At the optB88-vdW level, W2Mo2SeTe7 (Pm, #6) shows a density of states within about 0.4 eV of the Fermi level of 0.294 states/eV per atom. According to r²SCAN, a GaAlNAs(11-20) slab (P3m1, #156) (t_film = 3.6 Å) has an ionization energy of 5.74 eV. At the GGA-PBEsol level, molybdenum tungsten iridium oxide (MoWIr2O8) (P-1, #2) shows a mean distance from Mo to its 6 nearest neighbours of 1.986 Å. According to GGA-PBEsol, a GeSc2SeTe3(010) slab (Imm2, #44) (t_film = 8.8 Å) has an ionization energy of 4.48 eV.